Computed values

With PBEsol on r2SCAN+rVV10 geometries, we obtain for a Pca2_1 ZrO$_2$ (001) slab in vacuum (6 cation layers) (c-polar, 1×2 cell, 2 OH⁻ on the +P face and 2 H⁺ on the −P face, 1 Al-for-Zr and 1 F-for-O per 53 Å² cell, dopants in the surface cation layer at the −P end) (remark: not checked against measurements) a solution energy per aluminum atom, corundum and HF in, monoclinic ZrO$_2$ and H$_2$O out of -1.307 eV per Al.